Computed values

Mn at the Σ7 (111) twist grain boundary in fcc Cu (substituting for Cu, 2.58 solute atoms per nm²) was studied in LDA + Landauer transport (remark: the same calculation in r2SCAN missed its lab check on pure metals' clean boundaries; the solute changed the boundary's structure; the functionals differ widely on the added resistance; what a magnetic solute adds depends strongly on the functional; may not be converged), where its spin-up specific resistance equals 0.278 fΩ m² and its spin-down areal resistance equals 0.622 fΩ m².